Simulation summary

- CdMnO₂ (space group R3̄m, #166), +1.2% equibiaxial strain in (0001): AM05 (remark: doubtful) DOS within ~0.2 eV of E_F 0.155 states/eV per atom, spin polarisation of the electronic states near the Fermi level 85.10 %
- Ga₂AlP₃ (space group Cm, #8), ordering with Cm symmetry, 39% of pairs unlike: PBE0@PBE calculated bandgap energy 2.82 eV
- WRu2Co (space group P4/mmm), on the lattice of TaRu2Co: WC total magnetic moment per atom 0.00 μB per atom
- V₂InO₄ (space group Fd3̄m, #227): PBE+rVV10L+U (remark: not the ground state) total magnetic moment per atom 0.70 μB per atom
- GeTi2O6 (space group C2): GGA-PBE (remark: doubtful) electron effective mass 1.79 mₑ
- Zn₅Sn (space group R32, #155), at a pressure of 15 GPa: DFT-LDA DOS within ~0.2 eV of E_F 0.276 states/eV per atom
- TaIr3 (space group Pm-3m), on the lattice of CrIr3: GGA-PBEsol lowest optical phonon frequency at Γ (imaginary shown as negative) 164.2 cm^-1
- CdSnO2 (space group P4/nmm), at 3 GPa: rev-vdW-DF2 unit-cell parameter a 4.012 Å, cell length c 7.622 Å, ρ 7.122 g cm⁻³, mean NN distance 2.233 Å, minimum distance from Sn to its nearest neighbors 2.280 Å, longest Sn bond length in the first coordination shell 2.280 Å
- Sb₄S₃Se₃ (space group Pm, #6), +2.4% equibiaxial strain in (001): PBE+D3(BJ) hole effective mass (harmonic mean over directions) 0.933 mₑ, E_strain 7.045 meV atom⁻¹, average in-plane stress (σ_xx + σ_yy)/2 (tensile > 0) 1.857 GPa
- zinc blende beryllium selenide (space group F4̄3m, #216): GFN1-xTB (tight binding) isotropic aggregate V_P 6.480 km s⁻¹, transverse acoustic velocity v_T in polycrystalline form 4.019 km s⁻¹, θ_D^el 513.0 K
- Ga3B3N5As (space group Cm): r2SCAN meta-GGA calculated bandgap energy 0.89 eV
- NaCuO (space group I4/mmm, #139): GGA-PBEsol ΔH_f -0.98 eV atom⁻¹
- SnZnSeTe (space group Pm, #6): GGA-PBEsol mean first-shell distance at the Zn site 2.394 Å
- Sc2PbS4 (space group Pnma), +2.4% biaxial strain in the (001) plane: PBE0 calculated bandgap energy 3.21 eV
- TaNb₂P₃ (space group Cm, #8): GGA-PBEsol ΔH_f -1.08 eV atom⁻¹
- Mo₂Ga₅ (space group P4/mbm, #127): GGA-PBE volume per atom 16.3 Å³/atom